PBEsol on HSE06 geometries run on MgO (magnesium oxide), interstitial O (Oᵢ), charge +1, spin 1/2, about C2h symmetry, nucleus: Mg with 6 O at 1.97 to 2.12 Å, 2.12 Å from the atom with the most spin, mean of 2 alike (remark: the isotropic part lacks core polarization) finished: isotropic ²⁵Mg hyperfine coupling a = 0.15 MHz, axial ²⁵Mg hyperfine coupling b (A∥ = a + 2b) = -0.41 MHz